At the r2SCAN level, a Si vacancy with added 3 H near the interface of HfO2/SiO2 on Si(001) (3.0 Å into the Si from interface 1, the upper (001) face of Si against SiO2) (remark: one site in one model; a nearby site is lower; a lower state of another sort isn't counted; not checked against measurements) shows a passivation energy E_pass vs. molecular H2 (E_F = E_v + E_g/2 of Si, exothermic if negative) of -2.43 eV.